Computed values

the gas-phase dissociative electron attachment e⁻ + Mg(EtCp)F → Mg(EtCp)⁻ + F by B2GP-PLYP-D3(BJ)//ωB97X-D3(BJ) (remark: not checked against measurements) → 0 K thermochemical limit for the reaction 5.07 eV